DFT results

monoclinic HfO2, Nb_Hf–Y_Hf complex, charge -1, spin 1/2, about C1 symmetry, nucleus: O with 3 Hf at 2.10 to 2.28 Å and 1 Nb at 2.22 Å, 2.22 Å from the atom with the most spin; HSE06; isotropic ¹⁷O hyperfine coupling a: 0.46 MHz; axial ¹⁷O hyperfine coupling b (A∥ = a + 2b): -3.28 MHz; net spin on the atom (in its Voronoi cell): 0.029 electrons; net p spin on the atom (in its PAW sphere): 0.006 electrons
low-cristobalite SiO2(101) carrying 4.9 single (Q³) SiOH groups per 100 Å², reaction O-InMe2* + H2Se → O-InMe(SeH)* + CH4 (co-reactant's ligand exchange; following O-H* + InMe3 → O-InMe2* + CH4; the grafted In is bonded to one O and one OH of the surface), 1.63 nm² cell; transition-state theory on rev-vdW-DF2//r2SCAN+rVV10 (remark: r2SCAN+rVV10 missed its lab check on barriers); log10 of the rate constant of crossing the barrier in s⁻¹ (from the adsorbed state, 300 °C): 4.9; log10 of the rate constant of crossing the barrier in s⁻¹ (from the adsorbed state, 400 °C): 5.8